Pb4SnS5 (space group C2/m), (010) surface plane, 8.3 Å thick film; r2SCAN+rVV10; electron affinity (EA) 3.24 eV
thallium(I) astatide (TlAt) (space group Fm-3m), (001) surface plane, 7.0 Å thick film; DFT (LDA) (remark: doubtful: the k-points may have missed a band edge, or a crossing of bands); electron affinity (EA) 3.25 eV
wolframite-type ScNbO4 (space group P2/c), (010) surface, 17.0 Å film; DFT (LDA); electron affinity (EA) 3.58 eV
MgHg4STe4 (space group I-4m2), (100) surface plane, 9.1 Å thick film; DFT (r2SCAN); electron affinity (EA) 4.49 eV